First-principles data

[RPBE] rock-salt ZrN (Fm-3m), C on N's site (remark: not checked against measurements): elastic dipole P, with Pij = P δij (positive for expansion of the host) = 2.9 eV
[HSE06] Si, substitutional Zn, charge-state-specific ground-state geometry: diagonal component of the isotropic elastic dipole tensor, P11 = P22 = P33 (charge state -2, EF at VBM, positive for lattice expansion) = 1.4 eV
[HSE06] Ge, W in an interstitial position, at the lowest point of the migration energy curve (remark: a rival form or path lies close; the same calculation in r2SCAN missed its lab check): elastic dipole P at charge 0, with Pij = P δij (positive for expansion of the host) = 3.3 eV
[PBEsol] rock-salt TaC (Fm-3m), Mo on Ta's site (remark: not checked against measurements): elastic dipole P, with Pij = P δij (positive for expansion of the host) = -3.0 eV
[HSE06] cubic C (Fd-3m), substitutional Re, charge-state-specific ground-state geometry: diagonal component of the isotropic elastic dipole tensor, P11 = P22 = P33 (charge state +1, EF at VBM, positive for lattice expansion) = 42.1 eV
[r2SCAN] bcc Ta, substitutional Fe (remark: the same calculation in PBEsol missed its lab check): elastic dipole P, with Pij = P δij (positive for expansion of the host) = -8.9 eV
[RPBE] B2 AlNi, substitutional Sn impurity at the Ni site (remark: not checked against measurements): elastic dipole P, with Pij = P δij (positive for expansion of the host) = 14.8 eV
[PBEsol] Rh (Fm-3m), Ti on Rh's site (remark: this method missed its lab check): elastic dipole P, with Pij = P δij (positive for expansion of the host) = 1.9 eV
[RPBE] bcc Fe, substitutional Co (remark: this method missed its lab check): elastic dipole P, with Pij = P δij (positive for expansion of the host) = 1.5 eV
[PBEsol] Al (Fm-3m), interstitial O, in the lowest form on its migration path (remark: this method missed its lab check): elastic dipole P, with Pij = P δij (positive for expansion of the host) = 4.4 eV
[r2SCAN] cubic NiSi2 (Fm-3m), substitutional Co impurity at the Ni site (remark: not checked against measurements): elastic dipole P, with Pij = P δij (positive for expansion of the host) = -3.5 eV
[r2SCAN] Ag (Fm-3m), Li on Ag's site (remark: the same calculation in PBEsol missed its lab check): elastic dipole P, with Pij = P δij (positive for expansion of the host) = -1.6 eV